{"compound": "low-density amorphous InGaZnO₄ (5.53 g/cm³)", "system": "In atom (bonded to 6 O at 2.10 to 2.28 Å), quenched, defect-free, sample ID 3", "method": "HSE06 on r²SCAN geometries", "remark": "such values missed their lab check, which had only other elements; a learned potential made the glass", "¹¹⁵In NMR quadrupolar coupling parameter C_Q [MHz]": 78}